compound, theory, remark, result
single In adatom at an A step (with a square microfacet) of Ag(111), r2SCAN+rVV10, this method missed its lab check on barriers, "hopping barrier on the upper terrace 0.047 eV; hopping barrier along the step's foot 0.208 eV; barrier for descending the step by a hop, from its upper edge 0.288 eV; Ehrlich-Schwoebel barrier by a hop (descent saddle less terrace saddle) 0.267 eV; barrier for descending the step by exchange, from its upper edge 0.196 eV; Ehrlich-Schwoebel barrier by exchange (descent saddle less terrace saddle) 0.175 eV"
single Mn adatom at an A step (with a square microfacet) of Os(0001), RPBE, the same calculation in r2SCAN+rVV10 missed its lab check on barriers, "hopping barrier on the upper terrace 0.182 eV; hopping barrier along the step's foot 0.614 eV; barrier for descending the step by a hop, from its upper edge 0.258 eV; Ehrlich-Schwoebel barrier by a hop (descent saddle less terrace saddle) 0.149 eV"
single Ta adatom at an A step (with a square microfacet) of Ir(111), GGA-PBEsol, the same calculation in r2SCAN+rVV10 missed its lab check on barriers, "hopping barrier on the upper terrace 0.582 eV; hopping barrier along the step's foot 1.014 eV; barrier for descending the step by a hop, from its upper edge 1.298 eV; Ehrlich-Schwoebel barrier by a hop (descent saddle less terrace saddle) 0.693 eV; barrier for descending the step by exchange, from its upper edge 0.704 eV; Ehrlich-Schwoebel barrier by exchange (descent saddle less terrace saddle) 0.098 eV"
a single Ag adatom at an A step (with a square microfacet) of Ni(111), r2SCAN+rVV10, this method missed its lab check on barriers, "hopping barrier on the upper terrace 0.057 eV; hopping barrier along the step's foot 0.214 eV; barrier for descending the step by a hop, from its upper edge 0.455 eV; Ehrlich-Schwoebel barrier by a hop (descent saddle less terrace saddle) 0.434 eV; barrier for descending the step by exchange, from its upper edge 0.767 eV; Ehrlich-Schwoebel barrier by exchange (descent saddle less terrace saddle) 0.746 eV"